Computed values

The S–As complex (S$_{\mathrm{O}}$–As$_{\mathrm{Si}}$) in alpha-quartz silica (charge 0, spin 1/2, about C1 symmetry, nucleus: O with 1 Si at 1.63 Å and 1 As at 1.79 Å, 4.02 Å from the atom with the most spin) was studied in r²SCAN on HSE06 geometries, where its nuclear quadrupole coupling constant of ¹⁷O equals -6.07 MHz and its spin-up minus spin-down electron count in the atom's Voronoi cell equals 0.185 electrons.

The band of the O-H stretch of OH bonded to two Hf (one mode per cell) at the reacting site after the step O-H* + RuCp2 → O-Ru(C5H5)* + CpH on hydroxylated ($\bar{1}$11) surface of monoclinic HfO$_2$ with 2.3 terminal OH/nm² and 2.3 bridging OH/nm² (1.3 nm² surface cell) was studied in PBEsol (remark: not checked against measurements; the product may have lower forms; rough, from few k-points), where its IR band intensity per simulation cell (sum over both field directions parallel to the surface) equals 20 km/mol.

Within r²SCAN+rVV10 with PBEsol's Born charges and ε∞, perovskite BaTiO3 with 1 Ca for Ba and 1 Zr for Ti in 8 formula units (one quasi-random cell, stress-free, space group R3m, pseudocubic axes a ≤ b ≤ c, single domain at 0 K and fixed strain) (remark: this method missed its lab check; the cell is polar, so this may be a frozen ferroelectric's response) is found to have a smallest eigenvalue of the static dielectric tensor of 30.2, an intermediate principal static relative permittivity of 59.1 and a static dielectric constant κ along the highest-permittivity principal axis of 59.1.

the gas-phase dissociation Zr(vinyl)(NMe2)3⁺ (rearranged) → Zr(vinyl)(NMe2)2 + NMe2⁺ (rearranged) was studied in ωB97M-V//ωB97X-D3(BJ) (remark: not checked against measurements), where its ΔE$_{diss}$(0 K) equals 2.58 eV.